Calculated properties

Q: What does LAK give for a monoclinic palladium diantimonide(001) slab in C2/c (thickness t = 15.0 Å) (remark: doubtful: it includes the strain energy of another functional's geometry)?
A: The surface energy is 0.82 J/m².

Task: estimate the DFT (PBE) result for a C49 titanium disilicide(001) slab in Cmcm (thickness t = 8.9 Å) (remark: doubtful: it includes the strain energy of another functional's geometry).
Answer: surface energy 1.57 J/m²